First-principles data

| Crystal | Symmetry | Case | Theory | Remark | Result |
|---|---|---|---|---|---|
| TaNb3Mo2 | P-3m1 | (11-20) surface, 9.1 Å film | DFT (PBE) | doubtful | density of states within about 0.2 eV of the Fermi level 0.967 states/eV per atom |
| (111) CaF2-type NiSi2 surface | - | 15.6 Å thick | r2SCAN meta-GGA | - | density of states within about 0.2 eV of the Fermi level 0.306 states/eV per atom |
| (0001) C40 NbSi2 surface | P6_222 | 6.6 Å thick | DFT (PBE) | - | density of states within about 0.2 eV of the Fermi level 0.883 states/eV per atom |
| Hg | - | thin (101)-oriented layer, with a thickness of about 12 Å | WC | - | density of states within about 0.2 eV of the Fermi level 0.245 states/eV per atom |
| (001) C54 TiSi2 surface | - | 10.7 Å thick | DFT (PBEsol) | - | density of states within about 0.2 eV of the Fermi level 0.589 states/eV per atom |
| PtTe | R-3m | ultrathin sheet, 2-layer-thick film | rev-vdW-DF2 | - | density of states within about 0.2 eV of the Fermi level 0.470 states/eV per atom |
| HfSeTe | P3m1 | ultrathin sheet, 2-layer-thick film | DFT (PBE) | - | density of states within about 0.2 eV of the Fermi level 0.209 states/eV per atom |
| (010) Ti3CrN4 surface | C2/m | 7.4 Å thick | optB88-vdW | - | density of states within about 0.2 eV of the Fermi level 0.483 states/eV per atom; spin polarisation near the Fermi level -14.63 %; largest spin moment on one atom 2.017 μB |